Crystal; Symmetry; System; Method; Remark; Result
cubic SrTiO₃ (Pm-3m) with F at 2.08% of the O positions and a dopant density of 1.0 × 10²¹ /cm³; -; periodic dopants in the neutral charge state, lattice vectors of the r2SCAN-relaxed undoped host, spin-orbit effects omitted; TASK on r2SCAN geometries; "not checked against measurements; forms that distort the whole host were lower"; "dopant-induced energy shift of the lowest-lying state split from the valence-band edge -0.233 eV; lowest-sublevel spectral weight of the split valence band edge Ev 17 %; doping shift ΔEv of the second-lowest-energy component of the split VB edge -0.054 eV; spectral weight of the second-lowest sublevel of the split valence band edge 47 %; doping-induced shift of the third-lowest level into which the valence band edge splits 0.009 eV; weight of the third-lowest level split from the VBM 33 %"
3C-SiC; F-43m; diffusion of Si-site Al via Si vacancies, path: the lowest for long-range travel, charge -1; r2SCAN; "a change of spin could lower the barrier; the pair may not be bound; not checked against measurements"; "migration energy 4.57 eV; migration volume (positive if pressure raises the barrier) 11.3 Å³; minimum ∂Em/∂ε_biax over orientations, (001) plane, tensile strain positive -340 meV/%; highest slope of migration energy vs. tensile biaxial strain in the (001) plane among hop orientations 26 meV/%; minimum strain derivative of the migration barrier over orientations, uniaxial stress along [110] (tensile strain positive) -187 meV/%; maximum strain derivative of the migration barrier over orientations, uniaxial stress along [110] (tensile strain positive) 46 meV/%"